First-principles data

the transition state of the gas-phase protolysis GeHF3 + HF → GeF4 + H2, singlet path by ωB97X-D3(BJ) → Ge-H distance (breaking bond) 1.77 Å, Ge-H Mayer bond order (breaking bond) 0.48, H-F distance (breaking bond) 1.23 Å, H-F Mayer bond order (breaking bond) 0.34, Ge-F distance (forming bond) 1.93 Å, Ge-F Mayer bond order (forming bond) 0.58
transition state in the aqueous oxidation of the Ge-H bond of Ge(GeH3)(SiH3)2-H (a cluster model of SiGe) by HO2⁻, 3 further explicit waters, etchant at 1 mol/L, one-step oxidation; at this point: Ge-O forms, H-O forms, Ge-H breaks and O-O breaks by B3LYP-D4/C-PCM → Ge-H distance (bond to the leaving group) 1.667 Å, magnitude of the imaginary frequency 771 cm-1, Ge-O distance (forming bond) 2.788 Å, angle between the forming bond and the bond to the leaving group 17 degrees
first transition state in the aqueous oxidation of the Ge-H bond of Ge(SiH3)2(OH)-H (a cluster model of SiGe) by H2O2, 3 further explicit waters, etchant at 1 mol/L, multistep oxidation; at this point: Ge-O forms and 3 H transfers by B3LYP-D4/C-PCM → Ge-H distance (bond to the leaving group) 1.544 Å, magnitude of the imaginary frequency 380 cm-1, Ge-O distance (forming bond) 2.458 Å, angle between the forming bond and the bond to the leaving group 81 degrees
post-reaction complex for the gas-phase ligand metathesis GeH4 + Al(CH3)2Cl → GeH3Cl + AlH(CH3)2, 2S+1 = 1 by ωB97X-D3(BJ) → Ge-H distance (bond that the reaction breaks) 2.87 Å, Ge-H Mayer bond order (bond that the reaction breaks) 0.05, Al-Cl distance (bond that the reaction breaks) 2.53 Å, Al-Cl Mayer bond order (bond that the reaction breaks) 0.33, Ge-Cl distance (bond that the reaction forms) 2.20 Å, Ge-Cl Mayer bond order (bond that the reaction forms) 0.84
gas-phase formation of GeH3Cl and HCl from GeH2Cl2 and H2 by protonolysis by ωB97X-D3(BJ) → Ge-H distance (new bond in the first product) 1.53 Å, Ge-H Mayer bond order (new bond in the first product) 0.95, Hirshfeld charge on the Ge in the first product 0.33 e, H-Cl distance (new bond in the second product) 1.28 Å, H-Cl Mayer bond order (new bond in the second product) 0.99